Within SevenNet-l3i5 (machine-learned potential), AuHfN (space group R-3m, #166) is found to have an atomic volume of 16.5 Å3/atom.
The (110) surface of Ru2Ir3Zn (space group P4/mmm) (3.8 Å film) was studied in hybrid DFT (HSE06), where its DOS within ~0.2 eV of E_F equals 1.041 states/eV per atom.
Ga substituting for Si (site 7 of 7) in Sn8Si7C (space group P1) (1 in 14) was studied in DFT (r2SCAN), where its lattice parameter along the a axis equals 4.085 Å, its b lattice parameter equals 9.416 Å, its unit cell dimension c equals 11.07 Å, its ⟨d⟩ from the doped site to its 4 NNs equals 2.556 Å and its ΔV/V (per-atom volumes) equals 0.159 %.
VZrSe4 (space group P2/m, #10) was studied in r2SCAN+D3(BJ), where its DOS within ~0.4 eV of E_F equals 0.436 states/eV per atom, its spin polarization near E_F equals 70.48 % and its largest local spin magnetic moment μ_spin equals 1.454 μ_B.